Simulation summary

## Al3Au2Y (#191), neutral Au self-interstitial (Au_i), 54-atom cell
r2SCAN meta-GGA results
remark: doubtful
electronic DOS in a window of about ±0.4 eV centered on the Fermi energy: 0.254 states/eV per atom

## GeH6Zn (#148)
PBEsol+SOC results
electronic DOS in a window of about ±0.4 eV centered on the Fermi energy: 0.111 states/eV per atom

## ScZr12Al3 (P4/mmm), neutral Al-on-Zr antisite (site 2 of 5), 32-atom cell
HSE06 hybrid DFT results
electronic DOS in a window of about ±0.4 eV centered on the Fermi energy: 0.731 states/eV per atom

## palladium ditelluride (#164), Re-on-Pd substitution (RePd), 1 in 9
HSE06 hybrid DFT results
electronic DOS in a window of about ±0.4 eV centered on the Fermi energy: 0.369 states/eV per atom